At the PBEsol on HSE06 geometries level, the model's only Si atom bonded to two Si, one H and one O in the Si in a stack of SiO2 on Si(001) under 1.5% biaxial tension (remark: atoms' shifts narrowly missed their lab check; one small model of the interface; the frozen core made Si's shifts 12% too large in test molecules) shows an initial-state Si 2p binding-energy shift (relative to the mean line inside the Si) of 0.20 eV.